Computed values

At the r2SCAN level, orthorhombic PdPtCu$_{4}$ (Cmcm) shows an avg. Im ε$_{inter}$ for λ from 800 to 2500 nm of 36.

At the r2SCAN level, rhombohedral Mg$_{3}$AgZn$_{8}$ (R3m) shows an avg. Im ε$_{inter}$ for λ from 800 to 2500 nm of 55.

At the r2SCAN level, ZrNb2Sb (Cmcm) shows an avg. Im ε$_{inter}$ for λ from 800 to 2500 nm of 43.

According to r2SCAN, orthorhombic Ta$_{2}$WGe$_{6}$ (C222) has an avg. Im ε$_{inter}$ for λ from 800 to 2500 nm of 33.

According to r2SCAN, perovskite Sc$_{3}$AlN has an avg. Im ε$_{inter}$ for λ from 800 to 2500 nm of 5.0.

At the r2SCAN level, orthorhombic ScHfRh$_{4}$Si$_{2}$ (Amm2) shows an avg. Im ε$_{inter}$ for λ from 800 to 2500 nm of 16.

According to r2SCAN, ZrRh4Zn2In (P4/mmm) has an avg. Im ε$_{inter}$ for λ from 800 to 2500 nm of 25.

According to r²SCAN+rVV10, monoclinic La$_{3}$IrNSe (P2$_{1}$/m) has an avg. Im ε$_{inter}$ for λ from 800 to 2500 nm of 6.5.

At the r2SCAN level, orthorhombic Pd$_{2}$IrTe$_{2}$ (Ibam) shows an avg. Im ε$_{inter}$ for λ from 800 to 2500 nm of 29.

According to r2SCAN, rhombohedral SrNiSi$_{2}$ (R$\bar{3}$m) has an avg. Im ε$_{inter}$ for λ from 800 to 2500 nm of 13.

According to r²SCAN+U, trigonal Sr$_{3}$Fe$_{2}$PdO$_{9}$ (P$\bar{3}$m1) has an avg. Im ε$_{inter}$ for λ from 800 to 2500 nm of 14.

According to r²SCAN+rVV10, rhombohedral Pt$_{2}$Te$_{3}$ (R$\bar{3}$c) has an avg. Im ε$_{inter}$ for λ from 800 to 2500 nm of 39.

According to r2SCAN, tetragonal HfZr$_{2}$InN (P4/mmm) has an avg. Im ε$_{inter}$ for λ from 800 to 2500 nm of 31.

At the r2SCAN level, monoclinic Ag$_{2}$Au$_{3}$Zn$_{2}$ (C2/m) shows an avg. Im ε$_{inter}$ for λ from 800 to 2500 nm of 36.

According to r2SCAN, YIrGa5 (P4/mmm) has an avg. Im ε$_{inter}$ for λ from 800 to 2500 nm of 31.

According to r²SCAN+rVV10, tetragonal In$_{3}$Bi (P4/mmm) has an avg. Im ε$_{inter}$ for λ from 800 to 2500 nm of 67.

According to r2SCAN, orthorhombic Sc$_{2}$TiRu$_{2}$ (Cmmm) has an avg. Im ε$_{inter}$ for λ from 800 to 2500 nm of 18.

At the r2SCAN level, hexagonal Ti$_{3}$NiIr$_{2}$Al$_{3}$ (P$\bar{6}$2m) shows an avg. Im ε$_{inter}$ for λ from 800 to 2500 nm of 33.

At the r²SCAN+rVV10 level, monoclinic BaPtAuBi$_{2}$ (P2$_{1}$/m) shows an avg. Im ε$_{inter}$ for λ from 800 to 2500 nm of 32.

At the r²SCAN+rVV10 level, monoclinic Ca$_{2}$ScZrBi$_{4}$ (P2/m) shows an avg. Im ε$_{inter}$ for λ from 800 to 2500 nm of 18.

According to r2SCAN, monoclinic Sr$_{2}$Al$_{2}$Si (C2/m) has an avg. Im ε$_{inter}$ for λ from 800 to 2500 nm of 18.

At the r2SCAN level, Y2Ta2C3 (C2/m) shows an avg. Im ε$_{inter}$ for λ from 800 to 2500 nm of 17.

According to r2SCAN, Hf2VMn3 (R-3m) has an avg. Im ε$_{inter}$ for λ from 800 to 2500 nm of 38.

According to r2SCAN, tetragonal CaZnGaAl$_{2}$ (I4mm) has an avg. Im ε$_{inter}$ for λ from 800 to 2500 nm of 17.